DFT results

## orthorhombic RbNbSe3 (space group Cmc21), under biaxial strain of -1% in the (001) plane
DFT (r2SCAN) results
cell length a: 7.405 Å
b-axis lattice constant: 12.69 Å
c lattice constant: 6.199 Å
density ρ: 4.736 g/cm³
mean NN distance: 2.677 Å
minimum first-shell distance around Se: 2.411 Å

## MgZnTe2 (space group P3m1)
DFT (r2SCAN) results
cell length a: 4.431 Å
c lattice constant: 7.324 Å
density ρ: 4.599 g/cm³
mean NN distance: 2.690 Å

## monoclinic WMo2STe3Se2 (space group Cm), under biaxial strain of +3% in the (001) plane
r2SCAN+rVV10 results
cell length a: 18.07 Å
b-axis lattice constant: 3.497 Å
c lattice constant: 7.080 Å
density ρ: 7.248 g/cm³
mean NN distance: 2.573 Å
minimum first-shell distance around Mo: 2.434 Å

## triclinic AgZn3InS5 (space group P1), under an applied pressure of 3 GPa
DFT (r2SCAN) results
cell length a: 6.357 Å
b-axis lattice constant: 6.693 Å
c lattice constant: 10.25 Å
density ρ: 4.664 g/cm³
mean NN distance: 2.330 Å
minimum first-shell distance around In: 2.434 Å

## α-cristobalite silicon(IV) oxide, under biaxial strain of +1% in the (110) plane
hybrid DFT (HSE06) results
cell length a: 5.094 Å
c lattice constant: 7.154 Å
density ρ: 2.150 g/cm³
mean NN distance: 1.609 Å
minimum first-shell distance around Si: 1.609 Å
longest Si bond length in the first coordination shell: 1.609 Å
lab value: unstrained SiO2 (cristobalite, P41212): density 2.26 g/cm³ (X-ray density, phase in fly ash sintered at 1200 C, X-ray diffraction); unstrained SiO2 (low cristobalite, P43212): a = 4.97, c = 6.93 Å

## cubic HfAuIn (space group F-43m)
DFT (r2SCAN) results
cell length a: 6.430 Å
density ρ: 12.25 g/cm³
mean NN distance: 2.784 Å

## tetragonal Zr2PdGa (space group P4/mmm)
DFT (r2SCAN) results
cell length a: 3.068 Å
c lattice constant: 7.803 Å
density ρ: 8.108 g/cm³
mean NN distance: 2.913 Å

## cubic NiAlGe (space group F-43m), under an applied pressure of 16 GPa
DFT (r2SCAN) results
cell length a: 5.417 Å
density ρ: 6.616 g/cm³
mean NN distance: 2.346 Å
minimum first-shell distance around Al: 2.346 Å
longest Al bond length in the first coordination shell: 2.346 Å
ΔV/V0: -9.025 %